Simulation summary

ωB97M-V//ωB97X-D3(BJ) run on gaseous SiCl3(hfac), name: trichloro(hexafluoroacetylacetonato)silane finished: cation energy change on optimisation from the neutral molecule's geometry = -0.70 eV, energy change on structural relaxation of the anion after vertical electron attachment = -1.41 eV